Simulation summary

LAK with a full core hole on r2SCAN geometries gives an O atom (neighbours Ga at 1.97 Å (which has 5 O), In at 2.17 Å (5 O), In at 2.32 Å (5 O), In at 2.33 Å (5 O)) in non-crystalline In–Ga–Zn oxide with [In]:[Ga]:[Zn] = 2:2:1 (pristine structure from quench run 6, 1 eV line broadening, absolute energy scale set by the measured peak of ZnO) (remark: not checked against measurements; a learned potential made the glass) a peak cross-section of the O K-edge absorption (1st of 3 peaks) of 1.07 Mb, a peak cross-section of the O K-edge absorption (2nd of 3 peaks) of 0.76 Mb and a peak cross-section of the O K-edge absorption (3rd of 3 peaks) of 0.76 Mb.
rev-vdW-DF2//r2SCAN+rVV10 predicts that the etch step (*O)2Si(OH)2 + HF(g) + NH3(g) → (*O)2SiF(OH) + H2O(g) + NH3(g) (HF replacing OH, with NH3 as the proton's relay) on α-quartz SiO2(0001) with 9.7 geminal silanols per nm² (1.44 nm² cell) (remark: not checked against measurements; a proton is already shared or passed in the adsorbed state) has a co-adsorption energy of both molecules before reaction (negative if bound) of -1.35 eV.
ωB97X-D3(BJ) predicts that the post-reaction complex for the gas-phase ligand metathesis AlF3 + In(CH3)3 → Al(CH3)F2 + In(CH3)2F (S = 0) has an entropy at 298 K and 1 bar relative to the separated reactants of -168.9 J/(mol K), a F-In distance (additional bond between the two reactants) of 2.23 Å, a F-In Mayer bond order (additional bond between the two reactants) of 0.25 and a total Hirshfeld charge on the first reactant's atoms of -0.28 e.
rev-vdW-DF2//r2SCAN+rVV10 gives the reaction Si-H* + Cu(dmap)2 → Si-Cu(dmap)* + Hdmap (ligand exchange on a hydrogen-ended surface; dmap = 1-dimethylamino-2-propoxo) on Si(100)-(2×1), with one H on each dimer atom (1.18 nm² cell) (remark: not checked against measurements) an adsorption energy before reaction (negative if bound) of -0.66 eV, a reaction energy (from the separated reactants to the separated products) of 0.17 eV, a reaction energy (from the separated reactants to the separated products, at the best site found) of -0.13 eV, a reaction energy (from the separated reactants to the adsorbed products, before desorption) of -0.70 eV and a desorption energy of the gaseous product of 0.87 eV.